First-principles data

r2SCAN+D3(BJ)-ATM run on C2H2N2O in Pnma, at 4 GPa finished: calculated smallest direct gap = 4.105 eV
r²SCAN run on Li2C2N2SeS in P1, P1 order with 67% unlike pairs (remark: doubtful: the cell isn't fully relaxed) finished: mean electron mass = 1.39 m_e